Calculated properties

WC run on orthorhombic InAl2As3 (100) (Cmc21), 12.3 Å film finished: ionisation energy = 5.25 eV
rVV10 run on Pd3V2S8 (P-3m1), sheet, 2 layers finished: ionisation energy = 6.70 eV
r²SCAN run on orthorhombic MgZnTe2 (010) (Pna21), 17.7 Å film finished: ionisation energy = 5.78 eV
optB88-vdW run on SiS2 (Pna21), (010) surface, 11.6 Å film finished: ionisation energy = 6.87 eV
GGA-PBEsol run on tetragonal LaTaO4 (001) (I41/a), 8.6 Å film finished: ionisation energy = 6.81 eV
optB88-vdW run on YAgSe2 (P-3m1), (11-20) surface, 4.0 Å film finished: ionisation energy = 5.57 eV
optPBE-vdW run on orthorhombic Rb2KOCl (110) (Cmcm), 3.9 Å film finished: ionisation energy = 2.31 eV
HSE06+D3(BJ) run on monoclinic Hf4Se5Te3 (Pm), 2D form, 1 layer (remark: doubtful: this k-mesh is coarse for a metal) finished: ionisation energy = 5.36 eV